Calculated properties

Compound  Case  Theory  Remark  Result
oxidative addition reaction [Rh(acac)] + CH$_4$ → [RhH(acac)(CH$_3$)] in the gas phase  acac: acetylacetonate  transition-state theory with Eckart tunneling on PBE0-D3(BJ)//ωB97X-D3(BJ)  the same calculation in ωB97M-V missed its lab check on rates; a ground state's spin is unsure; needs a change of spin, so may be far slower; overstated, as the saddle lies below the reactants; may be far slower at low pressure  log10 of the rate constant in cm³ molecule⁻¹ s⁻¹ (100 °C, singlet path, high-pressure limit) -10.5; log10 of the rate constant in cm³ molecule⁻¹ s⁻¹ (200 °C, singlet path, high-pressure limit) -11.1; log10 of the rate constant in cm³ molecule⁻¹ s⁻¹ (300 °C, singlet path, high-pressure limit) -11.5; log10 of the rate constant in cm³ molecule⁻¹ s⁻¹ (400 °C, singlet path, high-pressure limit) -11.7
oxidative addition reaction CuI + NH$_3$ → CuH(NH$_2$)I in the gas phase  -  transition-state theory with Eckart tunneling on CCSD(T)//ωB97X-D3(BJ)  the same calculation in ωB97M-V missed its lab check on rates; a large T1 diagnostic; needs a change of spin, so may be far slower; may be far slower at low pressure; the pair may be trapped as a complex; a path in another spin may be far faster; its basis overbinds saddles with such heavy atoms, so the barrier is probably too low  log10 of the rate constant in cm³ molecule⁻¹ s⁻¹ (100 °C, triplet path, high-pressure limit) -50.9; log10 of the rate constant in cm³ molecule⁻¹ s⁻¹ (200 °C, triplet path, high-pressure limit) -42.8; log10 of the rate constant in cm³ molecule⁻¹ s⁻¹ (300 °C, triplet path, high-pressure limit) -37.4; log10 of the rate constant in cm³ molecule⁻¹ s⁻¹ (400 °C, triplet path, high-pressure limit) -33.5
gas-phase protolysis Ir(acac)(CO)2 + H2O2 → Ir(OOH)(CO)2 + Hacac  Hacac: acetylacetone (enol), acac: acetylacetonate  transition-state theory with Eckart tunneling on ωB97M-V//ωB97X-D3(BJ)  this method missed its lab check on rates; part of the path wasn't followed, so the barrier may be higher  log10 of the rate constant in cm³ molecule⁻¹ s⁻¹ (100 °C, high-pressure limit) -22.5; log10 of the rate constant in cm³ molecule⁻¹ s⁻¹ (200 °C, high-pressure limit) -19.5; log10 of the rate constant in cm³ molecule⁻¹ s⁻¹ (300 °C, high-pressure limit) -18.3; log10 of the rate constant in cm³ molecule⁻¹ s⁻¹ (400 °C, high-pressure limit) -17.6
gas-phase ligand exchange Cu(Me-amd) + Al(CH3)3 → Cu(CH3) + Al(Me-amd)(CH3)2  Me-amd: N,N'-dimethylacetamidinate  transition-state theory with Eckart tunneling on PW6B95-D3(BJ)//ωB97X-D3(BJ)  not checked against measurements; in ωB97M-V at 300 °C it's limited by collisions, so only an upper bound; overstated, as the saddle lies below the reactants  log10 of the rate constant in cm³ molecule⁻¹ s⁻¹ (100 °C, high-pressure limit) -9.5; log10 of the rate constant in cm³ molecule⁻¹ s⁻¹ (200 °C, high-pressure limit) -9.4; log10 of the rate constant in cm³ molecule⁻¹ s⁻¹ (300 °C, high-pressure limit) -9.4; log10 of the rate constant in cm³ molecule⁻¹ s⁻¹ (400 °C, high-pressure limit) -9.4
the gas-phase abstraction HfF4 + SiH3 → HfF3 + SiH3F  -  transition-state theory with Eckart tunneling on ωB97M-V//ωB97X-D3(BJ)  not checked against measurements; strong spin-orbit coupling is left out  log10 of the rate constant in cm³ molecule⁻¹ s⁻¹ (100 °C, high-pressure limit) -18.6; log10 of the rate constant in cm³ molecule⁻¹ s⁻¹ (200 °C, high-pressure limit) -17.3; log10 of the rate constant in cm³ molecule⁻¹ s⁻¹ (300 °C, high-pressure limit) -16.5; log10 of the rate constant in cm³ molecule⁻¹ s⁻¹ (400 °C, high-pressure limit) -15.9
gas-phase ligand exchange GeCl4 + Al(N(CH3)2)3 → GeCl3N(CH3)2 + Al(N(CH3)2)2Cl  -  transition-state theory with Eckart tunneling on ωB97M-V//ωB97X-D3(BJ)  not checked against measurements; overstated, as the saddle lies below the reactants  log10 of the rate constant in cm³ molecule⁻¹ s⁻¹ (100 °C, high-pressure limit) -14.5; log10 of the rate constant in cm³ molecule⁻¹ s⁻¹ (200 °C, high-pressure limit) -14.7; log10 of the rate constant in cm³ molecule⁻¹ s⁻¹ (300 °C, high-pressure limit) -14.7; log10 of the rate constant in cm³ molecule⁻¹ s⁻¹ (400 °C, high-pressure limit) -14.8
gas-phase silylation Cu(acac)2 + SiH4 → Cu(SiH3)(acac) + Hacac  Hacac: acetylacetone (enol), acac: acetylacetonate  transition-state theory with Eckart tunneling on PBE0-D3(BJ)//ωB97X-D3(BJ)  not checked against measurements  log10 of the rate constant in cm³ molecule⁻¹ s⁻¹ (100 °C, high-pressure limit) -30.2; log10 of the rate constant in cm³ molecule⁻¹ s⁻¹ (200 °C, high-pressure limit) -26.5; log10 of the rate constant in cm³ molecule⁻¹ s⁻¹ (300 °C, high-pressure limit) -24.0; log10 of the rate constant in cm³ molecule⁻¹ s⁻¹ (400 °C, high-pressure limit) -22.2
the gas-phase protolysis NbF5 + HCOOH → Nb(HCOO)F4 + HF  -  transition-state theory with Eckart tunneling on PW6B95-D3(BJ)//ωB97X-D3(BJ)  the same calculation in ωB97M-V missed its lab check on rates; overstated, as the saddle lies below the reactants  log10 of the rate constant in cm³ molecule⁻¹ s⁻¹ (100 °C, high-pressure limit) -15.4; log10 of the rate constant in cm³ molecule⁻¹ s⁻¹ (200 °C, high-pressure limit) -15.2; log10 of the rate constant in cm³ molecule⁻¹ s⁻¹ (300 °C, high-pressure limit) -15.0; log10 of the rate constant in cm³ molecule⁻¹ s⁻¹ (400 °C, high-pressure limit) -14.9
bimolecular gas-phase insertion step SiCl$_2$ + SiF$_4$ → SiCl$_2$FSiF$_3$  -  transition-state theory with Eckart tunneling on r2SCAN-D4//ωB97X-D3(BJ)  the same calculation in ωB97M-V missed its lab check on rates; may be far slower at low pressure  log10 of the rate constant in cm³ molecule⁻¹ s⁻¹ (100 °C, high-pressure limit) -22.1; log10 of the rate constant in cm³ molecule⁻¹ s⁻¹ (200 °C, high-pressure limit) -20.4; log10 of the rate constant in cm³ molecule⁻¹ s⁻¹ (300 °C, high-pressure limit) -19.3; log10 of the rate constant in cm³ molecule⁻¹ s⁻¹ (400 °C, high-pressure limit) -18.4
gas-phase reaction SiCl$_4$ + HI → SiCl$_3$I + HCl  -  transition-state theory with Eckart tunneling on PW6B95-D3(BJ)//ωB97X-D3(BJ)  the same calculation in ωB97M-V missed its lab check on rates  log10 of the rate constant in cm³ molecule⁻¹ s⁻¹ (100 °C, high-pressure limit) -37.0; log10 of the rate constant in cm³ molecule⁻¹ s⁻¹ (200 °C, high-pressure limit) -31.8; log10 of the rate constant in cm³ molecule⁻¹ s⁻¹ (300 °C, high-pressure limit) -28.5; log10 of the rate constant in cm³ molecule⁻¹ s⁻¹ (400 °C, high-pressure limit) -26.1
the gas-phase silylation SiHCl3 + Si2H6 → SiH3SiHCl2 + SiH3Cl  -  transition-state theory with Eckart tunneling on ωB97M-V//ωB97X-D3(BJ)  not checked against measurements  log10 of the rate constant in cm³ molecule⁻¹ s⁻¹ (100 °C, high-pressure limit) -49.0; log10 of the rate constant in cm³ molecule⁻¹ s⁻¹ (200 °C, high-pressure limit) -41.7; log10 of the rate constant in cm³ molecule⁻¹ s⁻¹ (300 °C, high-pressure limit) -36.9; log10 of the rate constant in cm³ molecule⁻¹ s⁻¹ (400 °C, high-pressure limit) -33.5
the gas-phase silylation Ir(EtCp)(chd) + SiH4 → Ir(SiH3)(chd) + EtCpH  EtCpH: 1-ethylcyclopentadiene, chd: 1,3-cyclohexadiene  transition-state theory with Eckart tunneling on PBE0-D3(BJ)//ωB97X-D3(BJ)  not checked against measurements; in ωB97M-V at 300 °C it's limited by the products' separation, so only an upper bound; part of the path wasn't followed, so the barrier may be higher  log10 of the rate constant in cm³ molecule⁻¹ s⁻¹ (100 °C, high-pressure limit) -34.7; log10 of the rate constant in cm³ molecule⁻¹ s⁻¹ (200 °C, high-pressure limit) -28.7; log10 of the rate constant in cm³ molecule⁻¹ s⁻¹ (300 °C, high-pressure limit) -24.7; log10 of the rate constant in cm³ molecule⁻¹ s⁻¹ (400 °C, high-pressure limit) -22.0